DFT-PBEsol run on tetragonal Ba2 Mn1 O2 Sb2 Zn2 [I4/mmm] finished: heat of formation = -1.2 eV/atom
DFT-r2SCAN run on tetragonal As1 Cd1 Pd5 [P4/mmm] finished: heat of formation = -0.4 eV/atom
PET-MAD-S 1.6 (machine-learned potential) run on rhombohedral Al1 As3 In3 P1 [R3m] finished: heat of formation = -0.4 eV/atom
DFT-r2SCAN run on rhombohedral Bi1 Na1 Se2 [R-3m] finished: heat of formation = -0.9 eV/atom
DFT-r2SCAN run on rhombohedral C1 V2 Zn2 [R-3m] finished: heat of formation = -0.3 eV/atom
DFT-r2SCAN run on tetragonal Ba2 Hf1 S2 Te2 [I4/mmm] finished: heat of formation = -2.0 eV/atom
r2SCAN+D3(BJ)-ATM run on monoclinic In1 S1 Sb3 Se4 Te1 [Cm] finished: heat of formation = -0.4 eV/atom
OFR2 run on rhombohedral ordered Ta1.5Nb1.5Ir [R32] (remark: doubtful: it includes the strain energy of another functional's geometry) finished: heat of formation = -0.5 eV/atom